Calculated properties

crystal  space group  system  theory  remark  formation energy E_f [eV]
HfTiO4  P21212  neutral O vacancy (next to 1 Hf and 2 Ti), 24-atom cell, from the pure elements  MACE-MPA-0 (machine-learned potential)  -  5.4
Cd3MgO6Zn2  P3m1  neutral point defect Cd(Zn) (site 1 of 2), 36-atom cell, from the pure elements  LDA  doubtful: it includes the strain energy of another functional's geometry  0.5
MoSSe  P-6m2  neutral point defect Se(Mo) (next to 6 S), 24-atom cell, from the pure elements  PET-MAD-S 1.6+D3(BJ) (machine-learned potential)  -  5.9
N6Sc5Y  P-3m1  neutral point defect Li(i), 36-atom cell, from the pure elements  PBEsol  -  2.1
Ga4SSe2Te  P3m1  neutral point defect S(Ga) (site 3 of 4), 32-atom cell, from the pure elements  PBEsol+D3(BJ)  doubtful: it includes the strain energy of another functional's geometry  1.8
HfO8Ti2Zr  P2  neutral point defect Vac(O) (site 2 of 4), 24-atom cell, from the pure elements  r2SCAN  -  6.3
As2BGa  R3m  neutral point defect As(Ga), 28-atom cell, from the pure elements  r²SCAN+D3(BJ)  doubtful: it includes the strain energy of another functional's geometry  2.2
GeSi2N4  I-42d  neutral H interstitial, 28-atom cell, from the pure elements  PBE  -  2.3
Cr3Si-type Mo3Si  -  neutral point defect Vac(Mo), 32-atom cell, Si-rich  PET-OMat-S (machine-learned potential)  -  2.0
ZnO  F-43m  neutral Zn vacancy, 32-atom cell, Zn-rich  PBE  doubtful: it includes the strain energy of another functional's geometry  5.1
CGeSi4  P3m1  neutral point defect Vac(Si) (next to 1 Ge and 3 Si), 24-atom cell, from the pure elements  r2SCAN  -  2.4
NbO6RuSr2  I4/m  neutral point defect Nb(Sr), 30-atom cell, from the pure elements  MS2  doubtful: it includes the strain energy of another functional's geometry  3.3